Simulation summary

| Compound | System | Functional | Remark | ²H C_Q magnitude (mean of the 5 sites on O bonded to 2 In and 1 Zn) [MHz] | Size of the quadrupole coupling C_Q of ²H (mean over the 3 sites where its O is bonded to 3 In) [MHz] | ²H C_Q magnitude (mean of the 4 sites on O bonded to 1 In and 1 Ga) [MHz] | Size of the quadrupole coupling C_Q of ²H (mean over the 3 sites where its O is bonded to 1 In, 1 Ga and 1 Zn) [MHz] |
|---|---|---|---|---|---|---|---|
| amorphous InGaZnO4 of low density (5.53 g/cm³) | hydroxyl's H at interstitial H (charge +1) | HSE06 on r²SCAN geometries | such values missed their lab check, which had only other elements; a learned potential made the glass; some sites aren't minima in HSE06; some sites include a lasting rearrangement of the glass | 0.247 | 0.256 | 0.236 | 0.238 |